Q: What does PBEsol ΔSCF on r2SCAN+rVV10 geometries give for a Si atom (in F2Si; bonded to 2 F, and to C and Si of the surface) of reacted SiF2 (turned into CH3F2Si (with CH3 from the slab, on Si)) on SiO$_{2}$(101) (α-cristobalite, OSiMe3: 2.4 nm⁻², OH: 2.4 nm⁻²) (coverage 0.61 per nm²) (remark: its lab check passed, but had no case like this; one of several forms of this termination; other products may be lower)?
A: The core-level Si 2p3/2 binding energy (from the vacuum level of the adsorbate-free surface, calibrated to one measured line) is 106.84 eV and the core-level Si 2p3/2 binding-energy shift (relative to the substrate's own line) is -0.74 eV.

Task: estimate the ωB97M-V//r2SCAN+rVV10 result for the reaction H2O(g) + C2H5* → OH* + C2H6(g) (exchange with a surface group; the molecule's H atom bonds to the surface group's C atom, and the rest of the molecule stays on the surface) at a surface Ga atom on otherwise clean GaN(11-20) (a neighbouring N bears H, 1.14 nm² cell) (remark: not checked against measurements).
Answer: activation barrier (from the adsorbed state) 1.52 eV, transition-state energy (relative to the separated reactants) 0.03 eV and reverse barrier (from the adsorbed products) 0.68 eV

Q: What does r2SCAN give for GB diffusion of Pd in the Σ5 (310)[001] symmetric tilt GB of fcc Rh (remark: this method missed its lab check)?
A: The segregation energy from its most stable site in bulk Rh (negative if bound) is -0.38 eV.

Task: estimate the DD-PBE0 on HSE06 geometries result for a substitutional silver impurity at the titanium site in rutile TiO$_{2}$ (space group P4$_{2}$/mnm, tetragonal) (charge -2, spin 1/2, about C2h symmetry, nucleus: Ti with 6 O at 1.85 to 2.00 Å, 3.58 Å from the atom with the most spin, mean of 4 alike).
Answer: net spin on the atom (in its Voronoi cell) 0.008 electrons

Q: What does HSE06 on r2SCAN geometries give for an O atom (bonded to 2 Ga and 1 Zn; 3.02 Å from the defect) at an O vacancy holding one H (charge -1; as H on metal; the missing O was bonded to 2 Ga and 1 Zn; nearest metals Ga at 1.6 Å, Zn at 1.8 Å, Ga at 3.1 Å, Zn at 3.4 Å and Ga at 3.5 Å) in non-crystalline Ga-Zn oxide of metal composition Ga:Zn = 2:1 (remark: such values missed their lab check; a learned potential made the glass; metals trap two of the electrons)?
A: The quadrupole coupling C_Q of ¹⁷O is 3.01 MHz.

Q: What does LDA give for wurtzite Zn0.67Mg0.33O with Sn on 4.17% of the cation sites and compensating vacancies on 4.17% of the cation sites (stress-free, one quasi-random Zn28Mg16Sn2O48 cell, uniform polarization reversal through the layered hexagonal structure) (remark: not checked against measurements)?
A: The switching barrier is 20.7 meV per formula unit, the energy of the reversed state relative to the start, with the dopants left in place is -1.7 meV per formula unit and the spontaneous polarization (half the charge switched along c) is 70.2 μC/cm².

Task: estimate the HSE06 on r2SCAN geometries result for an O atom (bonded to 2 In and 1 Ga; 3.06 Å from the defect) at an O vacancy (charge +2; the missing O was bonded to 3 Ga; nearest metals Ga at 2.0 Å, Ga at 2.2 Å, Ga at 2.3 Å, Ga at 3.2 Å and In at 3.5 Å) in non-crystalline In-Ga oxide of metal composition In:Ga = 1:1 (remark: such values missed their lab check; a learned potential made the glass).
Answer: quadrupole coupling C_Q of ¹⁷O 4.65 MHz

Q: What does r2SCAN give for C at a vacancy trap on the P sublattice of MoP (molybdenum phosphide) (space group P$\bar{6}$m2, hexagonal) (C next to 6 Mo)?
A: The vibrational energy ħω of C in the fixed host (lowest of three modes) is 40 meV, the vibrational energy ħω of C in the fixed host (middle of three modes) is 52 meV and the vibrational energy ħω of C in the fixed host (highest of three modes) is 52 meV.